Calculated properties

| Formula | System | Method | Remark | Transition level below conduction band (0/-1) [eV] | Transition level above valence band (0/-1) [eV] |
|---|---|---|---|---|---|
| N on O's site in amorphous InGaZnO4 (cooled at 3 K/ps) | at an O site originally bonded to Ga at 1.88 Å, Zn at 2.02 Å, Zn at 2.10 Å, In at 2.29 Å | r2SCAN | a learned potential made the glass; not checked against measurements, and a related check on crystals missed; a single hole may be bound too weakly; one site in one model | 0.44 | 1.04 |